r2SCAN meta-GGA predicts that Be substituting for Ru in amorphous Ru<sub>70</sub>Ta<sub>30</sub> (mean value over the sites sampled) (remark: this method missed its lab check; a learned potential made the glass; some hops differ from the host atom's; sites were chosen for an easy hop of the host's atom) has a difference in vacancy-mediated diffusion activation energy from Ru self-diffusion, taken as barrier difference less vacancy binding energy of -0.08 eV.
r2SCAN meta-GGA gives Pd substituting for Ru in amorphous Ru<sub>50</sub>Ti<sub>50</sub> (mean value over the sites sampled) (remark: this method missed its lab check; a learned potential made the glass; sites were chosen for an easy hop of the host's atom) a difference in vacancy-mediated diffusion activation energy from Ru self-diffusion, taken as barrier difference less vacancy binding energy of -0.35 eV.
PBEsol on r²SCAN geometries gives Si substituting for Ru in amorphous Ru<sub>50</sub>Zr<sub>50</sub> (mean value over the sites sampled) (remark: the same calculation in r2SCAN missed its lab check; a learned potential made the glass; sites were chosen for an easy hop of the host's atom) a difference in vacancy-mediated diffusion activation energy from Ru self-diffusion, taken as barrier difference less vacancy binding energy of 0.44 eV.
r2SCAN meta-GGA predicts that Bi substituting for Ru in amorphous Ru<sub>70</sub>Ta<sub>30</sub> (mean value over the sites sampled) (remark: this method missed its lab check; a learned potential made the glass; only 1 site gave a value; sites were chosen for an easy hop of the host's atom) has a difference in vacancy-mediated diffusion activation energy from Ru self-diffusion, taken as barrier difference less vacancy binding energy of -1.13 eV.